Calculated properties

1. MnCoNi2 (C2/m): LAK density of states N(E) averaged over approximately EF ± 0.2 eV 0.643 states/eV per atom, average electron speed at the Fermi level 3.783 10⁵ m/s, DOS spin polarization near EF -55.85 %, highest spin moment of any atom 3.279 μ_B
2. Sc2ZnPb (P4/mmm): DFT (PBEsol) density of states N(E) averaged over approximately EF ± 0.2 eV 0.644 states/eV per atom, average electron speed at the Fermi level 3.152 10⁵ m/s